Simulation summary

amorphous mixed oxide of indium, gallium and zinc in the atomic proportions 1:1:2, O atom (neighbours Ga at 1.81 Å (which has 4 O), Zn at 2.04 Å (4 O), Zn at 2.14 Å (4 O), In at 2.15 Å (6 O); 2.49 Å from the defect) at interstitial H (charge -1; as H on metal; nearest metals Zn at 1.7 Å, Zn at 1.7 Å, Ga at 2.5 Å, Zn at 3.0 Å and Ga at 3.2 Å)
functional: LAK ΔSCF on r²SCAN geometries
remark: not checked against measurements; a learned potential made the glass; usually not the lowest form at this charge; without the cell's charged background, about 0.2 eV higher per unit of positive charge
O 1s core-level shift (CLS) from the mean O binding energy in the pristine film: -0.18 eV

a-Ga2O3, O atom (neighbours Ga at 1.84 Å (which has 4 O), Ga at 1.88 Å (4 O), Ga at 1.95 Å (5 O); 2.58 Å from the defect) at interstitial H (charge -1; as H on metal; nearest metals Ga at 1.6 Å, Ga at 2.5 Å, Ga at 2.6 Å, Ga at 2.8 Å and Ga at 3.7 Å)
functional: LAK ΔSCF on r²SCAN geometries
remark: not checked against measurements; a learned potential made the glass; usually not the lowest form at this charge; includes a lasting rearrangement of the glass; without the cell's charged background, about 0.2 eV higher per unit of positive charge
O 1s core-level shift (CLS) from the mean O binding energy in the pristine film: 0.13 eV

low-density a-InGaZnO4 model with ρ = 5.24 g·cm⁻³, O atom (of those within 4 Å) whose 1s level changes most at an O vacancy holding two H (charge 0)
functional: HSE06 ΔSCF on r²SCAN geometries
remark: not checked against measurements; a learned potential made the glass; some sites include a lasting rearrangement of the glass
O 1s ⟨ΔE_b⟩ over 8 sites (zero at the mean O binding energy of the film without defects): 0.07 eV
O 1s core-level binding energy shift relative to the O average in the defect-free film (minimum over 8 sites): -0.93 eV
O 1s core-level shift (CLS) from the mean O 1s BE of the defect-free film, maximum across 8 sites: 0.85 eV
intersite spread in the chemical shift of the O 1s photoelectron binding energy (1σ, 8 sites): 0.55 eV

amorphous HfO2 sandwiched between Ti3AlC(001) electrodes, O atom (bonded to 2 Hf at 2.00 to 2.03 Å and 1 Ti at 2.00 Å; 2.8 Å from the defect's centre; 2.0 Å into the amorphous HfO2 from the electrode's outer plane) at an O vacancy (1.8 Å into the amorphous HfO2 from the electrode's outer plane) in a stack
functional: PBEsol ΔSCF on r²SCAN geometries
remark: atoms' shifts narrowly missed their lab check; one small model of the interface; the stack's own moments are left out
change in the same atom's O 1s binding energy on introducing the defect: 0.00 eV
O 1s core-level shift in the initial-state approximation, with respect to the same atom in the absence of the defect: 0.06 eV
final-state (screening) contribution to the O 1s binding energy shift relative to the same atom in the defect-free structure: -0.06 eV

monoclinic HfO2 (space group P21/c), Al on Hf's site next to Sn on Hf's site, charge -1, atom: O with 1 Al at 1.92 Å, 1 Sn at 2.07 Å and 1 Hf at 2.14 Å, 1.9 Å from the defect
functional: PBEsol ΔSCF on r²SCAN geometries
remark: such values missed their lab check
oxygen 1s core-electron binding energy minus its value at the same site in the defect-free lattice: -0.32 eV
O 1s binding energy minus its site-averaged value in the defect-free lattice: -0.56 eV

HfO2 on the In-terminated (001) face of InAs, O atom (bonded to 1 Hf at 2.05 Å and 2 In at 2.10 to 2.13 Å; at the interface) in a stack
functional: r²SCAN ΔSCF on HSE06 geometries
remark: atoms' shifts narrowly missed their lab check; one small model of the interface
oxygen 1s binding energy minus its average over the interior of the amorphous HfO2 layer: -0.45 eV

amorphous InGaZnO4 capped with amorphous SiO2 (model no. 2), O atom (bonded to 1 W at 1.74 Å and 1 Ga at 2.01 Å with an angle of 140°; bonded to the added W; 6.1 Å into the amorphous InGaZnO4 from the interface) at W on Ga's site with added H (charge +4; 5.9 Å into the amorphous InGaZnO4 from the interface) in a stack
functional: HSE06 ΔSCF
remark: atoms' shifts narrowly missed their lab check; one small model of the interface; includes a wider rearrangement of the stack
O 1s core-electron binding energy shift (ΔCEBE), zeroed at the interior average of the amorphous InGaZnO4 film without the defect: 1.38 eV

amorphous In-Zn oxide (In:Zn = 1:5), O atom (neighbours Zn at 1.84 Å (which has 4 O), Zn at 1.96 Å (4 O), Zn at 2.00 Å (5 O), In at 2.54 Å (5 O)), defect-free, quenched sample 2
functional: r²SCAN ΔSCF
remark: not checked against measurements; a learned potential made the glass
O 1s core-level shift (CLS) from the mean O binding energy in the pristine film: -0.26 eV

amorphous mixed oxide of indium, gallium and zinc in the atomic proportions 1:3:2, O atom (of a hydroxyl; neighbours Zn at 2.04 Å (which has 4 O), In at 2.13 Å (5 O), Zn at 2.36 Å (5 O); H at 0.971 Å; 0.97 Å from the defect) at interstitial H (charge +1; as a hydroxyl; nearest metals Zn at 2.4 Å, Zn at 2.5 Å, In at 2.6 Å, Zn at 2.7 Å and Zn at 3.0 Å)
functional: HSE06 ΔSCF on r²SCAN geometries
remark: a learned potential made the glass; without the cell's charged background, about 0.2 eV higher per unit of positive charge
O 1s core-level shift (CLS) from the mean O binding energy in the pristine film: 1.27 eV

HfO2 on Si(001) with a nitrided SiO2 interfacial layer, O atom (bonded to 4 Hf at 2.04 to 2.25 Å; 4.5 Å into the amorphous HfO2 from the SiO2/HfO2 interface nearest the channel's upper face) in a stack
functional: HSE06 ΔSCF
remark: atoms' shifts narrowly missed their lab check; one small model of the interface; includes this model's interface dipole
O 1s binding energy minus its mean inside the amorphous SiO2 on the top side of the channel: -0.94 eV

bare Cu(111) slab, O atom (bonded to H and C, and to Cu of the surface) of intact adsorbed iPrOH, adsorbed at a surface density of 1.14 × 10¹⁴ per cm²
functional: RPBE ΔSCF on r²SCAN+rVV10 geometries
remark: not checked against measurements
core-level O 1s binding-energy shift (relative to O bonded to H and C in gaseous iPrOH, after adding the adsorbate-free surface's work function): -1.15 eV

In-Zn-O in the amorphous phase (In:Zn at. ratio 1:3), O atom (of a hydroxyl; neighbours Zn at 2.03 Å (which has 4 O), Zn at 2.04 Å (4 O), Zn at 2.09 Å (4 O); H at 1.003 Å; 1.0 Å from the defect) at interstitial H (charge +1; as a hydroxyl; nearest metals Zn at 2.3 Å, Zn at 2.4 Å, Zn at 2.4 Å, Zn at 2.6 Å and Zn at 2.6 Å)
functional: LAK ΔSCF on r²SCAN geometries
remark: a learned potential made the glass; without the cell's charged background, about 0.2 eV higher per unit of positive charge
O 1s core-level shift (CLS) from the mean O binding energy in the pristine film: 1.53 eV